Calculated properties

According to ωB97M-V//ωB97X-D3(BJ), the reaction of Hf(OH)3Cl with H2O to form Hf(OH)4 and HCl in the gas phase (remark: this method missed its lab check on activation energies; the saddle lies below the separated products) has a Δ‡H at 298 K (singlet PES, referenced to separated reactants) of 19.5 kJ/mol.
According to PBE0-D3(BJ)//ωB97X-D3(BJ), the oxidative addition Co(CO)3(g) + CH4(g) → CoH(CH3)(CO)3(g) (remark: the same calculation in ωB97M-V missed its lab check on activation energies) has an enthalpy barrier at 298 K with respect to the free reactants on the doublet potential energy surface of 85.1 kJ/mol.
According to PW6B95-D3(BJ)//ωB97X-D3(BJ), SiH2Cl2(g) + SiH4(g) → 2 SiH3Cl(g) (remark: not checked against measurements) has a Δ‡H at 298 K (singlet PES, referenced to separated reactants) of 163.6 kJ/mol.
At the r²SCAN-D4//ωB97X-D3(BJ) level, the reaction of GeCl4 with CH3C(O)OH to form GeCl3OC(CH3)(O) and HCl in the gas phase (remark: the same calculation in ωB97M-V missed its lab check on activation energies) shows a Δ‡H at 298 K (singlet PES, referenced to separated reactants) of 44.2 kJ/mol.